Computed values

Compound	Space group	System	Functional	Remark	Result	experiment
Zr<sub>2</sub>BiKO<sub>6</sub>	P4mm	-	HSE06	-	computed band gap 4.51 eV	-
BeMgSe<sub>2</sub>	P-4m2	-	evGW0@PBEsol	-	computed band gap 3.99 eV	-
Co<sub>5</sub>AlTa<sub>2</sub>	C222	-	optB86b-vdW	-	density of states within about 0.4 eV of the Fermi level 1.048 states/eV per atom; spin polarisation near the Fermi level -24.36 %; largest spin moment on one atom 0.886 μB	-
Sn<sub>3</sub>TiS<sub>6</sub>Se<sub>2</sub>	R-3m	-	LC-ωPBE+SOC	-	computed band gap 5.39 eV	-
Zr<sub>2</sub>As	I4/mmm	-2% uniaxial strain along [001]	r2SCAN	-	density of states within about 0.2 eV of the Fermi level 0.576 states/eV per atom; energy relative to the unstrained cell 5.010 meV/atom; uniaxial stress, positive in tension -4.337 GPa	-
TiHfCN	P-6m2	-	revTPSS	-	density of states within about 0.2 eV of the Fermi level 0.332 states/eV per atom	-
wurtzite ZnSe	-	+1% biaxial strain in the (11-20) plane	r2SCAN	-	lattice constant a 4.021 Å; lattice constant c 6.639 Å; density 5.204 g/cm³; mean distance to the nearest neighbour 2.459 Å; shortest distance from Se to its first shell of neighbours 2.459 Å; longest distance from Se to its first shell of neighbours 2.473 Å	unstrained ZnSe (wurtzite, P63mc): a = 3.996 Å (298 K, metastable phase), density 5.266 g/cm³
Sc2InAlN4	R-3m	+1.5% biaxial strain in the (0001) plane	PBEsol	without LO-TO splitting	top optical phonon 653 cm⁻¹	-
InGaNBi	Pmn21	-	PET-OMat-S (machine-learned potential)	-	volume 23.1 Å³ per atom	-
SnCu	P2<sub>1</sub>/m	-	BEEF-vdW	-	energy of formation 0.04 eV per atom	-
Ti<sub>2</sub>Ge<sub>3</sub>C<sub>5</sub>	R3m	on the lattice of Ti2Si3C5	DD-RSH-CAM	-	computed band gap 1.44 eV	-
VW<sub>5</sub>N<sub>6</sub>	P-6m2	-	HSE06	-	computed band gap 0.00 eV	-
Co<sub>4</sub>Pt<sub>3</sub>Ni	C222	-	PBEsol	-	lowest optical phonon at the zone centre (negative if imaginary) 80.23 cm⁻¹	-
ZrNiCuIn	F-43m	-	HSEsol	-	elastic constant C44 87.42 GPa; Poisson's ratio (Hill average) 0.309; longitudinal speed of sound in a polycrystal 5.173 km/s; transverse speed of sound in a polycrystal 2.720 km/s; elastic Debye temperature 364.2 K	-
MoMnIrNi	Pmmm	-	MACE-MPA-0 (machine-learned potential)	-	shear modulus (Hill average) 123.9 GPa; Young's modulus (Hill average) 316.8 GPa; Poisson's ratio (Hill average) 0.278; longitudinal speed of sound in a polycrystal 5.643 km/s; transverse speed of sound in a polycrystal 3.127 km/s; elastic Debye temperature 439.2 K	-
TlPF<sub>4</sub>	C2	-	PBEsol	-	highest zone-centre vibration of the computed cell 766.5 cm⁻¹	-